First-principles data

Formula & Case & Method & Remark & Principal ⁵⁷Fe hyperfine value (smallest in size) [MHz] & Principal ⁵⁷Fe hyperfine value (middle in size) [MHz] & Principal ⁵⁷Fe hyperfine value (largest in size) [MHz] & Core-polarization part of the isotropic ⁵⁷Fe hyperfine coupling [MHz] \\
\hline
c-Si & H$_\text{i}$–Fe$_\text{i}$ pair, charge +2, spin 3/2, about Cs symmetry, nucleus: Fe with 10 Si at 2.42 to 2.81 Å, part of the defect and with the most spin & HSE06 & transition-metal guests' couplings missed their lab check; the orbital term is left out, and may be large & -11.4 & -14.3 & -18.1 & -30.1 \\